Simulation summary

Formula; Space group; Functional; Result
Ga-1212 (Sr₂YCu₂GaO₇); -; r²SCAN; "single-axis rms displacement u_rms (Sr, 0 K) 0.041 Å; single-axis rms displacement u_rms (Y, 0 K) 0.036 Å; single-axis rms displacement u_rms (Cu, 0 K) 0.039 Å; single-axis rms displacement u_rms (Ga, 0 K) 0.038 Å; single-axis rms displacement u_rms (O, 0 K) 0.059 Å"
cobalt fluoroborate (Co(BF₄)₂); #15; r2SCAN+U+rVV10; "single-axis rms displacement u_rms (Co, 0 K) 0.051 Å; single-axis rms displacement u_rms (B, 0 K) 0.061 Å; single-axis rms displacement u_rms (F, 0 K) 0.069 Å"